First-principles data

## La₄Bi₂O₉ [P1], electrons in the conduction band
r2SCAN + SOC results
absolute Seebeck coefficient S(T = 600 K) at doping level N = 1e+18 cm⁻³: -654 μV/K
absolute Seebeck coefficient S(T = 600 K) at doping level N = 1e+19 cm⁻³: -457 μV/K
absolute Seebeck coefficient S(T = 600 K) at doping level N = 1e+20 cm⁻³: -263 μV/K
absolute Seebeck coefficient S(T = 600 K) at doping level N = 1e+21 cm⁻³: -93 μV/K

## K₂Se₂ [P6̄2m], electrons in the conduction band
r2SCAN + SOC results
remark: The undoped crystal's own electrons and holes change the coefficient by 10 μV/K or more up to 10¹⁸ per cm³ at 900 K, and the second set's often at heavier doping and lower temperature too. Those values hang on the gap, and on giving electrons and holes the same relaxation time. r2SCAN usually makes a gap too narrow. HSE06 gives these bands a gap of 1.54 eV
absolute Seebeck coefficient S(T = 600 K) at doping level N = 1e+18 cm⁻³: -630 μV/K
absolute Seebeck coefficient S(T = 600 K) at doping level N = 1e+19 cm⁻³: -433 μV/K
absolute Seebeck coefficient S(T = 600 K) at doping level N = 1e+20 cm⁻³: -249 μV/K
absolute Seebeck coefficient S(T = 600 K) at doping level N = 1e+21 cm⁻³: -105 μV/K